DFT results

| formula | system | functional | remark | desorption energy of the etch product [eV] |
|---|---|---|---|---|
| fluorine-passivated α-Al$_2$O$_3$(0001) with 10.2 fluorine atoms per nm² | reaction AlCl3* → Al vacancy + AlCl3(g) at a top Al atom (originally bonded to 3 F and 3 O), in a rebuilt form of the surface, 1.37 nm² cell | RPBE//r2SCAN+rVV10 | not checked against measurements; a state may be metastable; the starting site has a lower form; the surface has many rebuilt forms, and lower ones may exist | 2.26 |
| fluorine-terminated m-ZrO$_2$(-111) with a F surface density of 18.0 nm⁻² | reaction ZrCl2* + 2 F* → Zr vacancy + ZrF2Cl2(g) at a top Zr atom (originally bonded to already come out onto the surface, 6.4 Å from its site, and has 6 F), in a rebuilt form of the surface, 1.33 nm² cell | RPBE//r2SCAN+rVV10 | not checked against measurements; the surface has many rebuilt forms, and lower ones may exist; the surface is metastable, as it has a lower form | 0.72 |
| α-AlF$_3$ (11-20) | reaction Al(py)* + 3 F* → Al vacancy + AlF3(py)(g) (py = pyridine) at a top Al atom (originally bonded to 5 F), 1.39 nm² cell | r2SCAN+rVV10 | not checked against measurements | 4.37 |
| fluorinated wurtzite ZnO(10-10), with 11.9 F per nm² | reaction ZnI2* → Zn vacancy + ZnI2(g) at a top Zn atom (originally bonded to 4 F and 1 O), 1.34 nm² cell | HSE06-D3(BJ)//r2SCAN+rVV10 | not checked against measurements; a state may be metastable; the surface is metastable, as it has a lower form | 2.47 |
| HfF$_4$(100) with one added HfF$_4$ unit | reaction Hf(py)2* + 4 F* → HfF4(py)2(g) (py = pyridine) at the added Hf atom (originally bonded to 6 F), 1.52 nm² cell | rev-vdW-DF2//r2SCAN+rVV10 | not checked against measurements | 2.35 |
| a-HfO$_2$ with an areal fluorine density of 6.7×10¹⁴ cm⁻² | reaction Hf(OCH3)4* → Hf vacancy + Hf(OCH3)4(g) at a top Hf atom (originally bonded to 5 F and 1 O), 1.19 nm² cell | rev-vdW-DF2//r2SCAN+rVV10 | not checked against measurements; one patch of a glass that a learned potential made; the surface is metastable, as it has a lower form | 4.57 |
| (100) facet of δ-ZnCl$_2$ | reaction Zn(CH3CN)* + 2 Cl* → Zn vacancy + ZnCl2(CH3CN)(g) at a top Zn atom (originally bonded to 4 Cl), 1.82 nm² cell | HSE06-D3(BJ)//r2SCAN+rVV10 | not checked against measurements | 2.45 |
| NiCl$_2$(10-14) | reaction Ni(OiPr)* + Cl* → Ni vacancy + NiCl(OiPr)(g) at a top Ni atom (originally bonded to 5 Cl), 1.44 nm² cell | ωB97M-V//r2SCAN+rVV10 | not checked against measurements | 3.73 |